Calculated properties

| formula | symmetry | functional | result |
|---|---|---|---|
| RbNiC2N2Br | #139 | r²SCAN | ⟨V_Bader⟩(Rb) 31.2 Å³; ⟨V_Bader⟩(Ni) 10.0 Å³; ⟨V_Bader⟩(C) 11.4 Å³; ⟨V_Bader⟩(N) 19.9 Å³; ⟨V_Bader⟩(Br) 38.8 Å³ |
| Ti6GeC3 | P21/m | r²SCAN | ⟨V_Bader⟩(Ti) 10.8 Å³; ⟨V_Bader⟩(Ge) 24.4 Å³; ⟨V_Bader⟩(C) 13.8 Å³ |
| Y4Mg3Au | P4/mmm | r²SCAN | ⟨V_Bader⟩(Y) 21.5 Å³; ⟨V_Bader⟩(Mg) 29.6 Å³; ⟨V_Bader⟩(Au) 35.9 Å³ |
| InPtAu2 | #123 | r²SCAN | ⟨V_Bader⟩(Au) 18.3 Å³; ⟨V_Bader⟩(Pt) 19.0 Å³; ⟨V_Bader⟩(In) 14.3 Å³ |
| C7H5IO | #19 | r2SCAN+rVV10 | ⟨V_Bader⟩(C) 10.4 Å³; ⟨V_Bader⟩(H) 6.4 Å³; ⟨V_Bader⟩(O) 18.4 Å³; ⟨V_Bader⟩(I) 40.6 Å³ |
| WNb | #227 | r²SCAN | ⟨V_Bader⟩(Nb) 14.7 Å³; ⟨V_Bader⟩(W) 18.8 Å³ |
| tetragonal lutetium digermanate | - | r²SCAN | ⟨V_Bader⟩(Lu) 11.8 Å³; ⟨V_Bader⟩(Ge) 7.8 Å³; ⟨V_Bader⟩(O) 14.2 Å³ |
| In7Pd3 | #229 | r²SCAN | ⟨V_Bader⟩(Pd) 20.6 Å³; ⟨V_Bader⟩(In) 21.8 Å³ |
| Cs2Pt(CN)4Br2 | C2/c | r²SCAN | ⟨V_Bader⟩(Cs) 40.0 Å³; ⟨V_Bader⟩(Pt) 14.9 Å³; ⟨V_Bader⟩(C) 11.0 Å³; ⟨V_Bader⟩(N) 23.8 Å³; ⟨V_Bader⟩(Br) 38.9 Å³ |
| A-type diamericium trioxide | - | r²SCAN | ⟨V_Bader⟩(Am) 17.5 Å³; ⟨V_Bader⟩(O) 12.9 Å³ |
| YTeS | #71 | r2SCAN+rVV10 | ⟨V_Bader⟩(Y) 15.2 Å³; ⟨V_Bader⟩(Te) 34.5 Å³; ⟨V_Bader⟩(S) 28.5 Å³ |
| InZnPd | #139 | r²SCAN | ⟨V_Bader⟩(Pd) 18.3 Å³; ⟨V_Bader⟩(Zn) 12.5 Å³; ⟨V_Bader⟩(In) 21.8 Å³ |